Simulation summary

Formula; Symmetry; Method; Remark; Result
rhombohedral Ag4LiSb2; R-3m; PET-MAD-S 1.6 (machine-learned potential); -; B0 45 GPa
tetragonal InYN2; P4/nmm; r2SCAN; -; computed Eg 1.1 eV
hexagonal Na; P63/mmc; PBE; without LO-TO splitting; highest phonon wavenumber at q = 0 (without LO–TO splitting) 129 cm-1
trigonal In4TeSeS2; P3m1; PBE+D3; -; computed Eg 0.2 eV